First-principles data

crystal  system  functional  shortest bond length Si-O [Å]  longest bond length Si-O [Å]  bond length Si-C [Å]  height above the adsorbate-free surface's top heavy atom [Å]
bare Mo(110)  Si atom (bonded to 3 O and C) of intact adsorbed (3-aminopropyl)triethoxysilane, coverage 0.65 per nm²  r2SCAN+rVV10  1.66  1.68  1.87  2.8